Computed values

Task: estimate the DFT-PBEsol result for ordered In₀.₅Ga₀.₅AlO₃ (Cm) ([001], [010] shear strain component = +2.25%).
Answer: nearest-neighbor distance averaged over all atoms 1.860 Å, shortest bond length from Al to its first coordination sphere 1.783 Å and first-shell Al bond distance (max.) 2.127 Å

Q: What does DFT-r2SCAN give for Cs₂AgYF₆ (Fm-3m)?
A: The orientationally averaged effective hole mass (harmonic average) is 2.642 m_e.

Task: estimate the DFT-PBEsol result for a two-dimensional structure of WTiSe₃Te (-1.5% in-plane biaxial strain) (remark: doubtful).
Answer: work function 5.44 eV

Task: estimate the DFT-PBEsol result for Sr2PbTiO6 (I4/m).
Answer: enthalpy of formation -2.49 eV atom⁻¹

Q: What does optB88-vdW give for AgInAsCl (I2₁2₁2₁) ((001) biaxial strain, ε = +2%)?
A: The volume is 28.8 Å3/atom.

Task: estimate the DFT-PBEsol result for CdMnS₂ (Cm).
Answer: volume 22.3 Å3/atom

Q: What does optB88-vdW give for In₆PAs₂Sb₃ (Cm) ((100) biaxial strain, ε = -0.5%)?
A: The computed bandgap is 0.00 eV.

Q: What does BLYP give for HfZr₂Nb₂N₅ (I4mm) (at 5 gigapascals)?
A: The DOS near EF (about ±0.2 eV) is 0.381 states/eV per atom.

Q: What does DFT (LDA) give for Ga2TeSe (R3m)?
A: The enthalpy of formation is -0.42 eV atom⁻¹.

Task: estimate the WC result for ordered PdGe₀.₅Si₀.₅ (Pmc2₁) (remark: doubtful: it includes the strain energy of another functional's geometry).
Answer: enthalpy of formation -0.53 eV atom⁻¹

Q: What does DFT-PBE give for InTi2N (P63/mmc)?
A: The volume is 14.5 Å3/atom.

Q: What does DFT-PBE give for Sc₄InAlN₆ (C2/m) (ε = +2% along [001], all other strain components zero)?
A: The elastic strain energy is 5.472 meV atom⁻¹ and the uniaxial stress (tension positive) is 7.635 GPa.